crystal & case & method & remark & log10 of the prefactor of the reaction from the adsorbed state in s⁻¹ (250 °C) & log10 of the rate constant of the reaction from the adsorbed state in s⁻¹ (250 °C) \\
\hline
amorphous SiO2 with 4.1 OH per nm² & reaction Ru(tmm)(CO)3 → Ru(tmm)(CO)2* + CO (Ru(tmm)(CO)3 = tricarbonyl(trimethylenemethane)ruthenium) at a full inhibitor layer of trimethoxy(phenyl)silane (bound by SiPh(OMe)3 + H* → SiC8H11O2* + CH4O; 2.1 per nm²), less one molecule per cell,, 1.45 nm² cell, gas at 10 Pa & transition-state theory on r2SCAN+rVV10 & not checked against measurements; an unconfirmed saddle; one patch of a glass that a learned potential made; the reference layer relaxed to a lower form; the slab has a lower form; with estimated vibrations & 11.9 & -5.2 \\